First-principles data

formula, symmetry, system, method, remark, ⁹¹Zr anisotropic hyperfine coupling constant b (A∥ = a + 2b) [MHz]
monoclinic ZrO₂, P2₁/c, "Ir_Zr defect, charge 0, spin 1/2, about C1 symmetry, nucleus: Zr with 7 O at 2.06 to 2.32 Å, 3.36 Å from the atom with the most spin", DD-PBE0 on HSE06 geometries, hardly checked against measurements for such a metal; the isotropic part lacks core polarization, -1.07